Q: What does r²SCAN+rVV10 give for ordered Sr0.5Ca0.5S (space group P63/mmc, no. 194)?
A: The formation energy is -2.42 eV atom⁻¹.

Task: estimate the r2SCAN result for Th2RuB10 (space group Pbam).
Answer: volume 10.6 Å^3/atom

Q: What does r2SCAN give for Sc2CoZn (space group P4/mmm)?
A: The ħω_p (intraband, unscreened) is 4.10 eV, the minimum unscreened plasma energy over polarizations is 2.62 eV, the lowest plasmon energy ħω_pl is 13.57 eV, the percentage of solar radiation absorbed by an opaque slab is 48 %, the T_vis of a 10 nm film is 31 % and the bandwidth of hyperbolic dispersion is 0.00 eV.

Q: What does r2SCAN give for Pd6BiSe (space group R-3m, no. 166)?
A: The real dielectric function ε1(633 nm) is 0.32 and the imaginary part of the dielectric constant at a wavelength of 633 nm is 20.

Task: estimate the r2SCAN result for SrAg2 (space group Imma, no. 74).
Answer: rigidity modulus 18.8 GPa, Young's modulus 49.6 GPa, Poisson's coefficient ν 0.32, crystal density 6.58 g/cc, inverse volume compressibility 45.5 GPa and elastic anisotropy (universal index) 0.30

Q: What does r2SCAN give for MnAu6In (space group C2/m)?
A: The ωp is 6.70 eV, the RMS Fermi velocity is 9.81 ×10⁵ m/s, the ρ0λ product is 11.5 ×10⁻¹⁶ Ω m², the minimum plasma frequency is 6.24 eV, the ħω_p (max) is 7.08 eV and the best-axis ρλ is 10.3 ×10⁻¹⁶ Ω m².

Task: estimate the r2SCAN result for Sc3MnC4 (space group Immm, no. 71).
Answer: first-neighbor distance r(C–C) 1.46 Å, distance between the nearest manganese and carbon atoms 2.11 Å and distance between the nearest scandium and carbon atoms 2.34 Å

Q: What does HSE06 give for MgInTiS4 (space group Imma, no. 74)?
A: The maximum magnitude of the atomic-sphere moment μ(Ti) is 0.81 μ_B.

Q: What does r2SCAN give for MnRh2Cu (space group P4/mmm, no. 123)?
A: The volume is 13.2 Å^3/atom.

Task: estimate the r2SCAN result for Sc2MnIr3 (space group P63/mmc, no. 194).
Answer: electron occupation of the 3d subshell per scandium atom 1.8, normalized first moment of the occupied Sc 3d projected density of states about EF -2.36 eV, electron occupation of the 3d subshell per manganese atom 5.6, normalized first moment of the occupied Mn 3d projected density of states about EF -2.78 eV, electron occupation of the 5d subshell per iridium atom 8.0 and normalized first moment of the occupied Ir 5d projected density of states about EF -3.18 eV

Q: What does r2SCAN give for hexagonal YGaO3 (space group P63cm, no. 185)?
A: The ab-plane effective electron mass is 0.39 m₀ and the c-axis electron effective mass is 0.46 m₀.

Task: estimate the r2SCAN result for Y6PtAu5 (space group Immm, no. 71).
Answer: distance between the nearest yttrium and platinum atoms 3.04 Å and distance between the nearest yttrium and gold atoms 3.07 Å